DFT results

[RPBE on r²SCAN+rVV10 geometries] W/o-Hf0.5Zr0.5O2/W stack in short circuit ((001)-oriented Pca2_1 film, (110)-oriented metal), 8 cation planes thick, ordered alloy, bcc W strained to fit the film, abrupt single-domain model, polarization counted from cubic fluorite, with Hf in place of all the outermost cations at its top interface, polarized toward the top interface (remark: not checked against measurements): top-interface n-type SBH change from its stoichiometric value = -0.06 eV